Al diffusion along the Σ7 (111) twist grain boundary in fcc Cu by DFT-PBEsol (remark: the same calculation in r2SCAN missed its lab check) -> E_seg relative to the most stable bulk Cu site (negative = bound) -0.08 eV
Cl diffusion along the coincidence interface of Cu(111) with N-terminated WC-type TaN(0001), matched at 4:3 surface cells, rotated by 30°, TaN strained by -0.6% and -0.6% by DFT-PBEsol (remark: the same calculation in r2SCAN missed its lab check; an idealized interface) -> E_seg relative to the most stable bulk Cu site (negative = bound) -0.21 eV
S diffusion along the coincidence interface of Cu(111) with Al-terminated α-Al2O3(0001), matched at 13:4 surface cells, rotated by 13.9°, Al2O3 strained by -4.2% and -4.2% by DFT-PBEsol (remark: the same calculation in r2SCAN missed its lab check; an idealized interface; metastable, as the host can rebuild around the defect; the cell's two interfaces act on each other across the thin layer) -> E_seg relative to the most stable bulk Cu site (negative = bound) -1.02 eV